{"formula": "Cu3InGa2O6", "sg": "C2/m", "xc": "B3LYP", "remark": "doubtful: it includes the strain energy of another functional's geometry", "enthalpy of mixing ΔH_mix from the R-3m end members CuGaO2 and CuInO2 [meV atom⁻¹]": 18.18}